Simulation summary

Calculations on the reaction Zr* + 4 F* + 2 pyridine(g) → Zr vacancy + ZrF4(py)2(g) (py = pyridine) at a top Zr atom (originally bonded to 6 F) on a-ZrF₄ (1.39 nm² surface cell) with ωB97M-V//r2SCAN+rVV10 (remark: not checked against measurements; one site of one small amorphous model) yield an overall energy of reaction per atom etched of 0.81 eV.